According to rVV10, orthorhombic Sn3PbSeS3 (Immm, No. 71) (remark: doubtful: it includes the strain energy of another functional's geometry) has an energy relative to the P4/mmm ordering of -8.262 meV atom⁻¹. According to PBEsol+D3, cubic ordered LiBr0.5Cl0.5 (Fd-3m, No. 227) (remark: doubtful: it includes the strain energy of another functional's geometry) has an energy relative to the P4/mmm ordering of -5.563 meV atom⁻¹. According to SevenNet-0 (machine-learned potential), orthorhombic ordered Sc0.5Al0.5N (Imma, No. 74) has an energy relative to the P4/mmm ordering of -42.90 meV atom⁻¹.